Calculated properties

crystal	symmetry	case	theory	remark	result	experimental value
KLaIn2Cl6	R3	neutral Cl vacancy (site 1 of 2), 30-atom cell, from the pure elements	LDA	doubtful: it includes the strain energy of another functional's geometry	defect formation energy 4.4 eV	-
2H-copper(I) aluminate	P6₃/mmc	boron incorporated on the copper sublattice, 1-in-8 replacement	optB88-vdW	doubtful: it includes the strain energy of another functional's geometry	substitution energy E_sub 2.0 eV	-
chalcopyrite zinc tin diphosphide	-	selenium incorporated on the tin sublattice, 1-in-10 replacement	PBEsol	-	calculated largest energy gap near the Fermi level 0.796 eV; calculated HOMO-LUMO energy gap ΔE_HL 0.796 eV	undoped ZnSnP2 (chalcopyrite, I-42d): band gap 1.45 eV
Mn4Co2SiGe	P-4m2	-	r2SCAN	doubtful	density 7.792 g cm⁻³; average nearest-neighbour interatomic distance 2.465 Å; mean separation ⟨d⟩ between germanium and its 8 closest neighbors 2.495 Å; mean separation ⟨d⟩ between silicon and its 8 closest neighbors 2.456 Å	-
HfRh3Ge2	P63/mmc	neutral Hf-on-Rh antisite (14-fold site), 36-atom cell	PBEsol	-	DOS within ~0.4 eV of E_F 0.414 states/eV per atom	-
LaCu₄AsP₂	P4/nmm	neutral phosphorus-on-copper antisite defect, 32-site supercell, all Δμ = 0 relative to the elemental phases	PET-MAD-S 1.6 (machine-learned potential)	-	defect formation energy 1.7 eV	-
InAlGa2SbAs3	Pmm2	-	r2SCAN	-	mean atomic volume 26 Å³ per atom	-
Nb2Mo4IrAl	Pm	neutral Ir-on-Nb antisite (site 1 of 2), 32-atom cell	HSE03	-	DOS within ~0.4 eV of E_F 0.764 states/eV per atom	-